Computed values

rVV10 gives Zr2STe2Se (space group Cm) (remark: doubtful: it relaxed to a cell whose proportions differ from the given one's by over 8%) a density of states within about 0.4 eV of the Fermi level of 0.205 states/eV per atom and an energy of mixing from Zr2SSe3 and Zr2STe3 in the Cm structure of -3.332 meV/atom.
r²SCAN+D3(BJ)-ATM gives ZnMoO4 (zinc molybdenum oxide) (space group P2/c) (+3% strain applied along the [001] axis) an energy relative to the unstrained cell of 5.948 meV/atom and a uniaxial stress, positive in tension of 5.895 GPa.
r2SCAN predicts that Ca2CdTe2S (space group Immm) has a formation energy of -1.53 eV per atom.
HSE06 gives TaMo2Si2C5 (space group P3m1) a formation energy of 0.19 eV per atom.
SevenNet-l3i5 (machine-learned potential) predicts that BaIr2Sn2 (space group I4/mmm) has an elastic constant C11 of 99.35 GPa, an elastic constant C12 of 30.68 GPa, an elastic constant C13 of 57.06 GPa, an elastic constant C33 of 72.88 GPa and an elastic constant C44 of -63.42 GPa.
PBEsol predicts that HfPtSi (hafnium platinum silicide) (space group P-62m) has a bulk modulus of 205 GPa.
r2SCAN predicts that CaAu5 intermetallic (space group F-43m) (same cell size and shape as SrAu5) has a phonon-limited resistivity at 300 K of 46.9 μΩ cm.
PBEsol gives In3SbSe2 (space group I4/mmm) (+2.4% strain applied along the [110] axis) a mean transverse strain of -0.467 %.
SCAN+rVV10 gives CsNbI6 (cesium niobium iodide) (space group R-3m) a hole mass (harmonic mean over directions) of 1.384 m_e.
r2SCAN gives ZrAuAl (space group P63mc) a resistivity times mean free path, ρλ (along c) of 48.22 10⁻¹⁶ Ω m².
PBEsol predicts that Ba4PBiO (space group I4mm) has a hole mass (harmonic mean over directions) of 0.222 m_e, a shear modulus (Hill average) of 17.48 GPa, a Young's modulus (Hill average) of 45.36 GPa, an elastic constant C11 of 59.96 GPa and an elastic constant C12 of 30.48 GPa.
HSE06 predicts that Mg3Zn4S5Se2 (space group R3m) has a theoretical smallest direct gap of 2.953 eV.
r2SCAN predicts that Al2STe2 (space group Imm2) has a volume of 29.6 Å³ per atom.
r2SCAN predicts that Ti6C (titanium carbide) (space group P-31m) has a density of states within about 0.2 eV of the Fermi level of 0.730 states/eV per atom.
PBEsol predicts that Ag2SnCdCl6 (space group R3) has a lowest optical phonon at the zone centre (negative if imaginary) of 39.97 cm⁻¹, a mean electronic relative permittivity of 4.734 and a long-wavelength refractive index (mean over directions) of 2.176.
PET-OMat-S (machine-learned potential) predicts that Cr2WRh9 (space group P-3m1) has a formation energy of -0.16 eV per atom.
r²SCANh predicts that Na2InSbIBr5 (space group P1) has a theoretical smallest direct gap of 2.435 eV.
r2SCAN gives Ti6ZnGa intermetallic (space group Pm-3) a lattice constant a of 5.043 Å, a density of 5.467 g/cm³ and a mean distance to the nearest neighbour of 2.587 Å.
PET-OMAD-S (machine-learned potential) predicts that LiLuRuH6 (lithium lutetium ruthenium hydride) (space group F-43m) has a longitudinal speed of sound in a polycrystal of 4.362 km/s, a transverse speed of sound in a polycrystal of 2.419 km/s and an elastic Debye temperature of 396.7 K.
HSE06 predicts that InAl3N2As2 (space group P3m1) (under 20 GPa pressure) (remark: without LO-TO splitting) has a highest zone-center phonon of 803 cm⁻¹.
DSH predicts that LiAgPb2I6 (lithium silver lead iodide) (space group R3) (under 8 GPa pressure) has a theoretical smallest direct gap of 3.688 eV.
r2SCAN predicts that Cs2RbNa3As2 (cesium rubidium sodium arsenide) (space group R-3m) has an electron effective mass of 0.16 electron masses.
vdW-DF2 predicts that Li4SrN2 (lithium strontium nitride) (space group I4_1/amd) has an electron effective mass of 0.28 electron masses.
GAM predicts that Ba2LaNbO6 (barium lanthanum niobium oxide) (space group R-3) ((0001) biaxial strain, ε = -1.6%) has a theoretical smallest direct gap of 3.331 eV.
HSE06 gives Ba2Au3 intermetallic (space group R-3m) a bulk modulus of 33 GPa.
PBEsol predicts that GaAl4AsSb4 (space group R3m) (-3% biaxial strain in the (0001) plane) (remark: without LO-TO splitting) has a highest zone-center phonon of 361 cm⁻¹.
HSE03 predicts that RhIn2 (space group I4/mcm) has a density of states within about 0.4 eV of the Fermi level of 0.431 states/eV per atom.
PBEsol gives Na2CdSTe (space group P3m1) an electron effective mass of 0.13 electron masses.
PBEsol gives Hf3In3Al2 (space group P-62m) a lowest optical phonon at the zone centre (negative if imaginary) of 75.10 cm⁻¹.
r²SCAN+SOC predicts that CuPb2As3 (copper lead arsenide) (space group Cc) ((010) biaxial strain, ε = +1.5%) has a density of states within about 0.4 eV of the Fermi level of 0.229 states/eV per atom.
GAM predicts that MgCuZnCdSe4 (space group I-4) (under 4 GPa pressure) has a density of states within about 0.2 eV of the Fermi level of 0.731 states/eV per atom.
PBEsol gives Hf3TiRh4As4 (hafnium titanium rhodium arsenide) (space group P-43m) a formation energy of -0.94 eV per atom.